DFT results

formula, space group, theory, theoretical absorption onset energy minus bandgap [eV], threshold energy for direct absorption of 10 per micrometer [eV], α at 589 nm (direct transitions only) [per μm], ideal solar cell efficiency for a 0.5 μm thick absorber with direct absorption only [%]
Cs3Sr(AsO4)2, C2/m, r2SCAN shifted to the HSE06 gap, 0.03, 2.20, 0.00, 16.2